First-principles data

| compound | space group | case | method | result |
|---|---|---|---|---|
| Heusler Ni2TiIn (111) | - | terminated by a half layer of In over Ni | DFT-r2SCAN | outward shift δz of outer In atoms with respect to mid-slab -0.03 angstrom |
| PbTe1−xSex (x = 0.743) | Fm-3m | statistically disordered mixed crystal | DFT-HSE06 | calculated band gap bowing parameter 0.15 eV |
| stannite Cu2CdGeS4 (001) | - | terminated by a half layer of Cu over 2 S, from the bulk band edges | DFT-r2SCAN | ionization energy 5.0 eV |
| KCuS | Pnma | Mg substitutional on Cu | DFT-HSE06 | transition level ε(0/+) measured from the VBM 1.95 eV; transition level ε(0/+) measured down from the CBM 0.99 eV |